First-principles data

CaZn3Al (100) (space group I4mm), 10.4 Å thin film by PET-MAD-S 1.6 (machine-learned potential) → surface energy per unit area 1.07 J/m2
RbBeF3 (space group P212121), (001) surface, 6.3 Å film by SCAN+rVV10 (remark: doubtful: it includes the strain energy of another functional's geometry) → surface energy per unit area 0.20 J/m2
Ir5Pt (space group P4/mmm), (110) surface, 5.8 Å film by hybrid DFT (HSE06) (remark: doubtful: it includes the strain energy of another functional's geometry) → surface energy per unit area 3.11 J/m2
CrAs2 (space group Cmc21), (010) surface, 11.3 Å film by DFT (LDA) (remark: doubtful: it includes the strain energy of another functional's geometry) → surface energy per unit area 1.25 J/m2
PtPd8 (001) (space group I4/mmm), 5.8 Å thin film by DFT (PBEsol) → surface energy per unit area 1.96 J/m2
VPdAu (100) (space group I4mm), 11.0 Å thin film by DFT (PBEsol) → surface energy per unit area 1.98 J/m2
Ba2CuZn (110) (space group Amm2), 9.8 Å thin film by DFT (LDA) (remark: doubtful: it includes the strain energy of another functional's geometry) → surface energy per unit area 0.81 J/m2
CaHOF (010) (space group Pmn21), 11.1 Å thin film by SevenNet-0 (machine-learned potential) → surface energy per unit area 0.43 J/m2
Fe2PtAu (space group P4/mmm), (110) surface, 3.8 Å film by EAM (force field) → surface energy per unit area 2.06 J/m2
CaAu3Sn3 (110) (space group P21/m), 8.0 Å thin film by HSE03 (remark: doubtful: it includes the strain energy of another functional's geometry) → surface energy per unit area 0.54 J/m2
Li6S2Se (101) (space group I4/mmm), 15.8 Å thin film by DFT (PBEsol) → surface energy per unit area 0.49 J/m2
AuAgCuIn (space group P3m1), (11-20) surface, 8.9 Å film by r2SCAN+SOC (remark: doubtful: it includes the strain energy of another functional's geometry) → surface energy per unit area 0.62 J/m2
TaNbNi (110) (space group Fmmm), 4.2 Å thin film by PET-OMat-S (machine-learned potential) → surface energy per unit area 2.46 J/m2
Nb4ZnSi (space group P4/mcc), (101) surface, 7.8 Å film by OFR2 (remark: doubtful: it includes the strain energy of another functional's geometry) → surface energy per unit area 2.43 J/m2
Pt2AuTe3 (0001) (space group P-3m1), 10.2 Å thin film by PET-MAD-S 1.6 (machine-learned potential) → surface energy per unit area 0.24 J/m2
NiAl4 (110) (space group I4/mmm), 7.8 Å thin film by optB86b-vdW (remark: doubtful: it includes the strain energy of another functional's geometry) → surface energy per unit area 1.44 J/m2
Zr2NiCu (010) (space group P21/m), 8.3 Å thin film by HSEsol+SOC (remark: doubtful: it includes the strain energy of another functional's geometry) → surface energy per unit area 2.08 J/m2
TaNb3C2 (space group Pmn21), (100) surface, 7.7 Å film by DFT (r2SCAN) → surface energy per unit area 3.34 J/m2
Ba2InTe4 (space group P21/m), (001) surface, 9.3 Å film by PET-OMat-S (machine-learned potential) → surface energy per unit area 0.19 J/m2
Sc2PAs (11-20) (space group P63/mmc), 5.6 Å thin film by DFT (PBEsol) → surface energy per unit area 1.59 J/m2
SrCaGe (100) (space group P4/nmm), 7.3 Å thin film by DFT (PBEsol) → surface energy per unit area 0.71 J/m2
AuBi2Sb (10-10) (space group R-3m), 7.4 Å thin film by PET-OMAD-S (machine-learned potential) → surface energy per unit area 0.44 J/m2
Ta2NbC3 (space group P-3m1), (10-10) surface, 10.9 Å film by DFT (PBEsol) → surface energy per unit area 3.70 J/m2
HfZr2C3 (10-10) (space group P-3m1), 11.4 Å thin film by WC (remark: doubtful: it includes the strain energy of another functional's geometry) → surface energy per unit area 4.01 J/m2
Sr2Cu (010) (space group Pnma), 4.3 Å thin film by r2SCAN+SOC (remark: doubtful: it includes the strain energy of another functional's geometry) → surface energy per unit area 0.54 J/m2
Ru2NiAl3 (101) (space group P4/mmm), 8.4 Å thin film by PET-OMat-S (machine-learned potential) → surface energy per unit area 2.36 J/m2
Ba5As2 (001) (space group C2/c), 12.9 Å thin film by MS1 (remark: doubtful: it includes the strain energy of another functional's geometry) → surface energy per unit area 0.40 J/m2
CaPb (101) (space group P4/mmm), 11.2 Å thin film by DFT (LDA) (remark: doubtful: it includes the strain energy of another functional's geometry) → surface energy per unit area 0.68 J/m2
Y2ZnSn (010) (space group P21/m), 8.4 Å thin film by PET-OMat-S (machine-learned potential) → surface energy per unit area 1.00 J/m2
NbRh2Al3 (110) (space group P4/mmm), 10.4 Å thin film by MS-PBEl (remark: doubtful: it includes the strain energy of another functional's geometry) → surface energy per unit area 2.07 J/m2
TaNb2W3 (101) (space group P4/mmm), 12.2 Å thin film by DFT (r2SCAN) → surface energy per unit area 3.40 J/m2
TiNi4P2 (001) (space group P42/mnm), 7.0 Å thin film by SOGGA (remark: doubtful: it includes the strain energy of another functional's geometry) → surface energy per unit area 2.37 J/m2